[scalar-relativistic PBE0] single gas-phase pair of neutral O and Tl atoms, lowest-energy electronic solution found, head-on encounter, energy as E_CM (remark: not checked against measurements; lacks spin-orbit coupling, which matters here): distance of closest approach (at 1 eV) = 1.544 Å, distance of closest approach (at 3 eV) = 1.482 Å, distance of closest approach (at 10 eV) = 1.351 Å, distance of closest approach (at 30 eV) = 1.174 Å, distance of closest approach (at 100 eV) = 0.937 Å, distance of closest approach (at 300 eV) = 0.716 Å
[PBEsol] Σ43 (761)[-111] symmetric tilt grain boundary in diamond-cubic Si (remark: not checked against measurements; may depend on the cell's size): work of separation = 2.67 J/m²
[ωB97X-D3(BJ)] gaseous TiCl4(NCMe), name: (acetonitrile)tetrachlorotitanium: zero-point energy = 1.452 eV
[scalar-relativistic r²SCAN] single gas-phase pair of neutral K and I atoms, spin treatment: unrestricted, state: lowest found: net number of unpaired spins (0.7 Å apart) = 2, net number of unpaired spins (0.8 Å apart) = 2, net number of unpaired spins (0.9 Å apart) = 2, net number of unpaired spins (1 Å apart) = 2, net number of unpaired spins (1.1 Å apart) = 2, net number of unpaired spins (1.2 Å apart) = 2
[r²SCAN+rVV10] wurtzite AlN with Sr on 12.5% of the cation sites and Si on 12.5% of the cation sites, stress-free, one quasi-random Al36Sr6Si6N48 cell: static permittivity perpendicular to c (at fixed strain) = 9.40, static permittivity along c (at fixed strain) = 10.23
[ωB97M-V/C-PCM//B3LYP-D4] Si(SiH₃)₃-F + OH⁻ (Si-F cleavage in water, cluster model of halogen-etched Si), with 3 extra explicit water molecules and 1 M etchant, via an associative route (remark: this method missed its lab check): Gibbs energy of the reactant complex relative to the separated reactants (25 °C) = 19.2 kJ/mol, Gibbs energy of the intermediate relative to the separated reactants (adduct, 25 °C) = -22.3 kJ/mol, Gibbs energy of the second transition state relative to the separated reactants (Si-F breaks, 25 °C) = -11.3 kJ/mol, Gibbs energy of the product complex relative to the separated reactants (25 °C) = -33.9 kJ/mol
[r²SCAN+rVV10] amorphous Al2O3 with 7.2 OH per nm², inhibitor layer of butanal (bound by butanal → C4H8O*), 1.11 nm² cell (remark: this method missed its lab check on layers' densities and losses; one patch of a glass that a learned potential made; the slab has a lower form; this layer may not form): reaction energy per added molecule (from 0 to 0.9 per nm²) = -0.81 eV, reaction energy per added molecule (from 0.9 to 1.8 per nm²) = -0.89 eV, reaction energy per added molecule (from 1.8 to 2.7 per nm²) = -0.51 eV, reaction energy per added molecule (from 2.7 to 3.6 per nm²) = -0.87 eV, reaction energy per added molecule (from 3.6 to 4.5 per nm²) = -1.09 eV, reaction energy per added molecule (from 4.5 to 5.4 per nm²) = 0.66 eV
[RPBE on rescaled rev-vdW-DF2 geometries] Sb-doped Pt(111) (one substitutional Sb in the topmost layer) (remark: the same calculation in rev-vdW-DF2 missed its lab check on pure metals): substitution energy (Sb taken from gaseous SbH3 minus 3/2 H2, Pt returned to solid Pt) = -2.63 eV, segregation energy (from the like site 4.6 Å deep, negative if this site is favored) = -1.00 eV
[PBEsol on r²SCAN+rVV10 geometries] SrTiO₃–CaTiO₃ perovskite superlattice with (111) orientation, P1 phase, stress-free 3/1 cation-layer sequence, a ≤ b ≤ c along the pseudocubic axes (remark: not checked against measurements): mean Born effective charge of Sr along a = 2.53 e, mean Born effective charge of Sr along b = 2.53 e, mean Born effective charge of Sr along c = 2.53 e, mean Born effective charge of Ca along a = 2.53 e, mean Born effective charge of Ca along b = 2.53 e, mean Born effective charge of Ca along c = 2.53 e
[r²SCAN+rVV10] bare Ru(0001) slab, (cyclopentadienyl)tris(dimethylamido)hafnium adsorbed on a full inhibitor layer of trimethoxy(propyl)silane (bound by Si(nPr)(OMe)3 → SiC6H15O3* + ½ H2; 1.9 per nm²), supercell area of 1.57 nm²: shortest distance from the molecule's H to an inhibitor's H = 2.22 Å, height of the precursor's Hf above the undisturbed layer's top heavy atom = 2.2 Å, net Bader charge of the adsorbed molecule = 0.01 e
[LAK on r²SCAN geometries] amorphous InGaZnO4 of low density (5.24 g/cm³), Ga atom (bonded to 4 O; 3.61 Å from the defect) at an O vacancy (charge 0; the missing O was bonded to 2 In and 1 Zn; nearest metals In at 1.8 Å, Zn at 2.1 Å, In at 2.5 Å, Ga at 3.1 Å and Ga at 3.6 Å) (remark: such values missed their lab check; a learned potential made the glass): quadrupole coupling C_Q of ⁷¹Ga = 18.3 MHz
[transition-state theory on ωB97M-V//r²SCAN+rVV10] non-crystalline SiO₂ with 4.1 surface OH groups per square nanometer, (cyclopentadienyl)tris(dimethylamido)hafnium adsorbed on a full inhibitor layer of pivalic acid (bound by tBuCOOH + OH* → C5H9O2* + H2O; 2.8 per nm²), in-plane cell area 1.45 nm², pressure of the gas 10 Pa (remark: not checked against measurements; one patch of a glass that a learned potential made; the slab has a lower form; with estimated vibrations): log10 of the equilibrium fractional coverage by the intact molecule, ignoring reactions (250 °C) = -5.8